pristine (001) facet of m-HfO2, surface O atom (bonded to 2 Hf, and to Al of the adsorbate; 0.1 Å below the adsorbate-free surface's top heavy atom) beside intact adsorbed AlMe2(OiPr), surface concentration Γ = 0.95 nm⁻²; r2SCAN ΔSCF on r2SCAN+rVV10 geometries (remark: its lab check passed, but had no case like this; the surface is metastable, as it has a lower form; at best metastable, as a reacted form is lower; a bond of the surface opens); O 1s BE (vs. E_vac of the adsorbate-free surface, one-point calibration to experiment): 536.11 eV; XPS chemical shift of O 1s from the substrate component: 0.06 eV; O 1s BE shift from the substrate line (initial-state part only): -0.31 eV; ΔBE_final(O 1s) vs. substrate peak: 0.37 eV
hydroxyl-covered (0001) face of alpha-Al2O3 bearing 15.3 bridged OH groups per square nanometre, surface O atom (bonded to 2 Al, and to Al of the adsorbate; accepting an H bond from O; level with the adsorbate-free surface's top heavy atom) beside the adsorbed product of the step O-AlMe2* + H2O2 → O-AlMe(OMe)* + H2O (earlier: AlMe3 monomer binds at O-H and loses Me as CH4), surface concentration Γ = 0.73 nm⁻²; PBEsol ΔSCF on r2SCAN+rVV10 geometries (remark: its lab check passed, but had no case like this; the product may have lower forms); O 1s BE (vs. E_vac of the adsorbate-free surface, one-point calibration to experiment): 534.21 eV; XPS chemical shift of O 1s from the substrate component: -0.13 eV
α-cristobalite SiO2(101) with 4.9 single silanols per nm², O atom (in C4H13N2OSi; bonded to H and Si; accepting an H bond from O, donating an H bond to O) of the adsorbed product of the step O-SiH(NMe2)2* + H2O2 → O-Si(NMe2)2(OH)* + H2O (earlier: SiH(NMe2)3 binds at O-H and loses NMe2 as HNMe2), coverage 0.61 per nm²; HSE06 ΔSCF on r2SCAN+rVV10 geometries (remark: its lab check passed, but had no case like this; the product may have lower forms); O 1s BE (vs. E_vac of the adsorbate-free surface, one-point calibration to experiment): 538.51 eV; XPS chemical shift of O 1s from the substrate component: 0.56 eV
hydroxylated wurtzite ZnO(10-10) with 3.0 terminal OH, 3.0 bridging OH and 3.0 H2O per nm², surface O atom (bonded to 3 Zn, and to Al of the adsorbate; 1.5 Å below the adsorbate-free surface's top heavy atom) beside the adsorbed product of the step O-H* + AlCl3 → O-AlCl2* + HCl, surface concentration Γ = 0.75 nm⁻²; r2SCAN ΔSCF on r2SCAN+rVV10 geometries (remark: its lab check passed, but had no case like this; the product may have lower forms); O 1s BE (vs. E_vac of the adsorbate-free surface, one-point calibration to experiment): 535.95 eV; XPS chemical shift of O 1s from the substrate component: 0.99 eV; O 1s BE shift from the substrate line (initial-state part only): 0.58 eV; ΔBE_final(O 1s) vs. substrate peak: 0.41 eV